First-principles data

Within r2SCAN+rVV10 with HSE06 band edges, the Cs₂HgO₂ (001)/InP (100) interface, coincidence cell 2 is found to have an Ev(film) - Ev(substrate) of -1.73 eV and an Ec(film) - Ec(substrate) of 0.300 eV.
P3121 GeO2(10-10) on P-3m1 Er2O2Se(01-11) was studied in r2SCAN+rVV10 with HSE06 band edges (remark: 4f levels left out), where its Ev(film) - Ev(substrate) equals -3.79 eV and its Ec(film) - Ec(substrate) equals -1.33 eV.
Within r2SCAN+rVV10 with HSE06 band edges, P63mc CdSe(11-20) on Fm-3m Mg2Sn(110), fit 3 is found to have an Ev(film) - Ev(substrate) of -1.70 eV and an Ec(film) - Ec(substrate) of -0.286 eV.
the CaTiO₃ (010)/LiBr (100) interface was studied in r2SCAN+rVV10 with HSE06 band edges, where its Ev(film) - Ev(substrate) equals -0.891 eV and its Ec(film) - Ec(substrate) equals -3.10 eV.
Fm-3m GeTe(100) on I-42m Cu2CdGeTe4(001) was studied in r2SCAN+rVV10 with HSE06 band edges, where its Ev(film) - Ev(substrate) equals 0.406 eV and its Ec(film) - Ec(substrate) equals 0.163 eV.
Within r2SCAN+rVV10 with HSE06 band edges, the BaGeF₆ (011̄2)/MgV₂O₆ (001) interface is found to have an Ev(film) - Ev(substrate) of -3.23 eV and an Ec(film) - Ec(substrate) of 1.34 eV.
Within r2SCAN+rVV10 with HSE06 band edges, the CdTe (100)/rhombohedral CuAlO₂ (011̄2) interface is found to have an Ev(film) - Ev(substrate) of 1.12 eV and an Ec(film) - Ec(substrate) of -1.09 eV.
Within r2SCAN+rVV10 with HSE06 band edges, the InGaO₃ (0001)/Ag₂SeO₄ (001) interface is found to have an Ev(film) - Ev(substrate) of -0.0878 eV and an Ec(film) - Ec(substrate) of 1.17 eV.